Calculated properties

bare (010)-oriented β-Ga₂O₃ surface, surface Ga atom (bonded to 3 O, and to Cl of the adsorbate; level with the adsorbate-free surface's top heavy atom; one of 3 alike) beside reacted SiH2Cl2 (split into SiH2 (on O) and 2 × Cl (on Ga)), coverage 0.73 per nm² by PBEsol ΔSCF on r²SCAN+rVV10 geometries (remark: its lab check passed, but had no case like this; the surface is metastable, as it has a lower form; other products may be lower) -> Ga 2p3/2 binding energy shift relative to the substrate peak 0.67 eV